Computed values

1. Co2HfS8Zr2 (space group No. 12): r²SCAN (remark: doubtful: a missing or small moment may come from starting with too little spin, or none) volume 18.6 Å³/atom
2. SO2 (sulphur dioxide) (space group No. 41), pressure: 1 GPa: GLLB-SC electron effective mass 2.54 m_e
3. CdScPdNi (space group P-43m): r²SCAN density of states within about 0.4 eV of the Fermi level 0.545 states/eV per atom, energy relative to the F-43m order 18.31 meV/atom
4. AgCNO (space group No. 63): r²SCAN+rVV10 computed smallest direct gap 2.494 eV